Simulation summary

We ran r2SCAN+rVV10 on the antipolar Pbca polymorph of ZrO₂ containing 3.12% yttrium in its cation sublattice and 1.56% fluorine in its anion sublattice (unstressed, disorder represented by a single Zr₃₁YO₆₃F quasirandom cell) and found that its effective coordination number of yttrium is 7.0, its d_mean(Y), bond length is 2.251 angstrom, its effective coordination number of zirconium is 6.8, its d_mean(Zr), bond length is 2.150 angstrom, its effective coordination number of oxygen is 3.4 and its d_mean(O), bond length is 2.149 angstrom.

We ran HSE06 hybrid DFT on H_O (one H on an O site) in amorphous In-Ga-Zn oxide with In:Ga:Zn = 4:2:3 (mean over 3 sites with 1 In + 1 Ga + 1 Zn around the site) (remark: a learned potential made the glass; not checked against measurements) and found that its reaction energy (eV/H) for vacancy filling from gaseous H₂, empty q = 0, filled q = +1, Fermi level pinned at the CBM, negative = favorable is -0.35 eV.